Simulation summary

r²SCAN and r²SCAN+rVV10 gives monoclinic IrBr₃ (C2/m, monoclinic) a highest polar LO phonon frequency of 230 cm⁻¹. r²SCAN and HSE06 gives triclinic IrP₂O₇ (P-1, triclinic) a highest polar LO phonon frequency of 1233 cm⁻¹. r²SCAN gives triclinic BaSrCaWO₆ (P-1, triclinic) a highest polar LO phonon frequency of 734 cm⁻¹. r²SCAN+U and HSE06 gives triclinic BaCoRhO₆ (P1, triclinic) a highest polar LO phonon frequency of 681 cm⁻¹. r²SCAN+U gives TiNb3O6 (R-3) a highest polar LO phonon frequency of 752 cm⁻¹. r²SCAN+U and HSE06 gives monoclinic CaMnP₄O₁₂ (C2/c, monoclinic) a highest polar LO phonon frequency of 1349 cm⁻¹. r²SCAN gives triclinic BaH₂SiP₄O₁₄ (P-1, triclinic) a highest polar LO phonon frequency of 2837 cm⁻¹. r²SCAN+U and HSE06 gives Ti8O15 (P-1) a highest polar LO phonon frequency of 842 cm⁻¹. r²SCAN+U and HSE06 gives K2MnV2O7 (P-421m) a highest polar LO phonon frequency of 981 cm⁻¹. r²SCAN predicts that CuAuS4 (P2/c) has a highest polar LO phonon frequency of 464 cm⁻¹. r²SCAN and r²SCAN+rVV10 gives rhombohedral SrCaSe₂ (R-3m, rhombohedral) a highest polar LO phonon frequency of 255 cm⁻¹. r²SCAN and r²SCAN+rVV10 predicts that rhombohedral Ba₄ZrSe₆ (R-3c, rhombohedral) has a highest polar LO phonon frequency of 224 cm⁻¹. r²SCAN gives tetragonal La₂O₂Se (I4/mmm, tetragonal) a highest polar LO phonon frequency of 549 cm⁻¹. r²SCAN gives triclinic Bi₃TaO₇ (P-1, triclinic) a highest polar LO phonon frequency of 704 cm⁻¹. r²SCAN predicts that monoclinic SbO(PO₄) (C2/c, monoclinic) has a highest polar LO phonon frequency of 1201 cm⁻¹. r²SCAN and r²SCAN+rVV10 predicts that SiS (Cmc21) has a highest polar LO phonon frequency of 596 cm⁻¹.